RPBE//rev-vdW-DF2 gives the decomposition of surface-bound RuHOF3 to surface-bound RuOF3 and hydrogen adatom on Ru(0001) (remark: further bonds break past the saddle) a forward activation barrier from the adsorbed reactant of 0.37 eV.

RPBE//rev-vdW-DF2 predicts that the reaction Mo(C6H6)2* → Mo(cyclo[CCHCHCHCHCH])(C6H6)* + H* on Mo(110) precovered with 1.1 C6H6 per nm² (1.75 nm² surface supercell) (remark: the reactant is unbound in this method, so this means little) has a forward activation barrier from the adsorbed reactant of 0.84 eV.